Simulation summary

Q: What does PBEsol ΔSCF on HSE06 geometries give for a Ga atom (bonded to 3 O at 1.78 to 1.83 Å and 1 Cl at 2.26 Å; bonded to the added Cl; 6.3 Å into the amorphous InGaZnO4 from the interface) at an O vacancy with added Cl (charge +1; 6.4 Å into the amorphous InGaZnO4 from the interface) in a stack of amorphous InGaZnO4 with an amorphous SiO2 overlayer (model #2) (remark: atoms' shifts narrowly missed their lab check; one small model of the interface; includes a wider rearrangement of the stack)?
A: The Ga 2p core-level shift (CLS) referenced to the same atom in the defect-free cell is 0.24 eV, the initial-state part of the defect-induced Ga 2p BE shift (same atom, with vs. without the defect) is 0.39 eV and the final-state contribution to the Ga 2p core-level shift relative to the same atom without the defect is -0.15 eV.

Q: What does DD-r²SCAN give for the H-Ti pair (H_i–Ti_Hf) in monoclinic HfO2 (P21/c) (spin-polarized, total moment 0 μB at charge state +1 and 1 μB at charge state 0, not the lowest-energy structure but a metastable one at charge state +1) (remark: the host also self-traps holes; such values missed their lab check)?
A: The vertical luminescence energy for valence-band hole capture, initial defect charge 0 is 2.54 eV and the vertical hole photoionization energy of the defect in charge state +1 is 4.70 eV.

Task: estimate the r2SCAN result for a H interstitial (H_i) in cuprite Cu2O (charge +1, Cs symmetry, atom: the defect's H, with 1 O as neighbours) (remark: the structure may be metastable in r2SCAN).
Answer: on-site IFC along the stiffest principal axis (rest of the lattice fixed) 41.0 eV/Å², middle eigenvalue of the on-site force-constant matrix with all other atoms held fixed 2.74 eV/Å², minimum principal value of the onsite force-constant tensor Φii (all other atoms clamped) 2.55 eV/Å² and harmonic ZPE(H) − ZPE(D) 89 meV

Q: What does PBEsol give for the band of the bend of CH bonded to two C (the 7th highest in wavenumber of 9 such; one mode per cell) at the reacting site after the step N-H* + SiPh(OMe)3 → N-SiPh(OMe)2* + MeOH on NH2/NH-terminated β-Si3N4(0001) (6.0 NH2 nm⁻², 6.0 NH nm⁻²) (computational cell 1.5 nm² in area) (remark: not checked against measurements; the product may have lower forms; rough, from few k-points)?
A: The IR intensity per cell summed over both in-plane directions is 3.1 km/mol.

Task: estimate the r2SCAN result for grain-boundary Nb in fcc Ir, S11 (113)[1-10] symmetric tilt boundary (preferred segregation site, areal solute density 1/0.86 nm⁻²).
Answer: shortest Nb-Ir distance from the solute 2.73 angstrom, Bader charge of the Nb solute 1.64 e and site volume of the Nb solute from Voronoi tessellation 15.1 Å3

Q: What does LC-ωPBE-D3(BJ)/SMD//B3LYP-D4 give for the aqueous cleavage of the Si-N bond of SiF3-N(CH3)2 (a cluster model of SiCN) by water (3 further explicit waters, in pure water, associative path) (remark: this method missed its lab check; in ωB97M-V/SMD it lies below a neighboring minimum, so is no barrier from that side; a structure keeps a stray imaginary mode)?
A: The TS2 free energy referenced to the free reactants (H-transfer step, T = 25 °C) is 25.0 kJ/mol.

Q: What does HSE06 give for As on Ga's site in β-Ga2O3 (C2/m) (charge +1, spin 1/2, on the Ga site with 4 O at a mean 1.84 Å, about Cs symmetry, nucleus: Ga with 4 O at 1.83 to 1.86 Å, 5.89 Å from the atom with the most spin) (remark: this charge is never the stable one; the isotropic part lacks core polarization)?
A: The principal value of A(⁶⁹Ga) closest to zero is 21.1 MHz, the ⁶⁹Ga principal hyperfine coupling constant (second largest in magnitude) is 21.2 MHz and the gallium-69 hyperfine parameter along the principal axis of strongest coupling is 24.9 MHz.

Task: estimate the binary-encounter-Bethe (BEB) theory on G0W0 levels//ωB97X-D3(BJ) result for gaseous SiMe2(OH) (name: hydroxodimethylsilicon) (remark: not checked against measurements).
Answer: total ionisation cross section σ_ion for 8 eV electrons 0.0515 Å², total ionisation cross section σ_ion for 10 eV electrons 0.356 Å², total ionisation cross section σ_ion for 12 eV electrons 0.718 Å², total ionisation cross section σ_ion for 15 eV electrons 1.77 Å², total ionisation cross section σ_ion for 20 eV electrons 4.49 Å² and total ionisation cross section σ_ion for 30 eV electrons 8.29 Å²

Task: estimate the r2SCAN result for Be on Ga's site next to P on N's site in wurtzite GaN (P63mc) (charge +1, C1 symmetry, local vibrational mode: the 3rd highest of 8, mainly a stretch of P-Be, in a phonon gap).
Answer: kinetic energy distribution (KED) fraction for the Be atom in the defect 0.27, fraction of the mode's kinetic energy on one N atom 1.73 Å from the defect Be atom 0.26, fractional contribution to the mode kinetic energy from a N atom in the neighbourhood of the defect 0.14, fractional contribution to the mode kinetic energy from a P neighbour 2.14 Å away from the Be of the defect 0.12 and angle of the mode eigenvector to the crystallographic c axis at the defect's beryllium atom 82 deg

Task: estimate the r²SCAN+rVV10 result for Sc-doped polar orthorhombic Hf0.5Zr0.5O2 (Pca2₁) with Sc on 12.5% of cation sites and charge-compensating vacancies on 3.12% of O sites (on a (001) polar-phase template at 0% epitaxial strain, in its own energetically favored orientation, one Hf14Zr14Sc4O62 quasirandom configuration).
Answer: average Bader charge of Sc 2.12 e, average Bader charge of Hf 2.73 e, average Bader charge of Zr 2.68 e and average Bader charge of O -1.36 e

Q: What does r²SCAN ΔSCF on r²SCAN+rVV10 geometries give for a Hf atom (bonded to 3 N and 5 C, and to O of the surface) of intact adsorbed HfCp(NMe2)3 on am-SiO2 with a surface F concentration of 4.1 at./nm² (at a coverage of 0.69/nm²) (remark: its lab check passed, but had no case like this; one small patch, and a learned potential made the glass; the surface is metastable, as it has a lower form; its calibration, in a metal, may not carry over; less sure for a transition metal in a compound)?
A: The Hf 4f7/2 BE (vs. E_vac of the adsorbate-free surface, one-point calibration to experiment) is 21.64 eV.

Q: What does r2SCAN give for a Zn atom (bonded to 4 O; 3.88 Å from the defect) at an O vacancy (charge +2; the missing O was bonded to 1 In, 1 Ga and 2 Zn; nearest metals Zn at 2.1 Å, Zn at 2.3 Å, In at 2.4 Å, Ga at 2.4 Å and Zn at 3.3 Å) in amorphous phase of In-Ga-Zn-O with 2:1:3 cation stoichiometry (remark: not checked against measurements; a learned potential made the glass; without the cell's charged background, about 0.2 eV higher per unit of positive charge; with the core hole its sign may differ)?
A: The Zn 1s binding energy shift in the initial-state approximation, relative to the Zn mean in the pristine film is 0.06 eV and the initial-state Zn 1s core-level shift (CLS) from the same atom's binding energy in the pristine structure is 0.15 eV.